DFT results

* CsCl-type CoAl, +2% equibiaxial strain in (111): HSE06 theoretical E_gap 0.00 eV; vs experiment: unstrained CoAl (Pm-3m): band gap = 0 eV (metallic, no gap)